DFT results

| compound | system | functional | remark | N–C bond length [Å] | N–Hf bond length [Å] | height relative to the topmost heavy atom of the surface before adsorption [Å] |
|---|---|---|---|---|---|---|
| hydroxylated β-Ga$_2$O$_3$(010) surface with 5.8 terminal and 5.8 bridging OH groups per nm² | N atom (in C11H25HfN3; bonded to 2 C and Hf) of reacted HfCp(NMe2)3 (turned into C11H25HfN3 (with H2 from the slab, on O)), coverage 0.73 per nm² | r2SCAN+rVV10 | other products may be lower | 1.45 | 2.08 | 3.2 |